r2SCAN+D4 predicts that Mo2Si3As3SeS3 [P-6] has an E$_{form}$ of -0.51 eV/atom. r2SCAN gives Mn$_3$Co$_3$Ge$_2$As [P-62m] an average volume per atom of 12.9 Å^3/atom. PBEsol predicts that ScTi$_3$Zn$_4$(321) surface [Im-3m] has a surface energy σ of 1.96 J/m². r2SCAN predicts that CsLaSiO4 [P212121] has a net magnetic moment μ of 0.00 Bohr magnetons per atom. PBEsol gives Zr$_4$N$_5$(001) surface [C2/m] a work function Φ of 3.65 eV. r2SCAN gives LiTiO$_2$ [Fd-3m] a net magnetic moment μ of 0.03 Bohr magnetons per atom. r2SCAN gives Gd$_3$Si$_2$B$_2$(010) surface [Immm] a surface energy σ of 1.06 J/m². phonons at Γ and the response to a field (r2SCAN) predicts that Sn$_3$Te$_2$Se [Pnma] (temperature: 900, bands: hse06, carriers: electrons, doping: 19) has a relative permittivity ε$_r$ (static, AMSET input) of 28.0 and an effective energy of the polar optical phonons of 16 meV.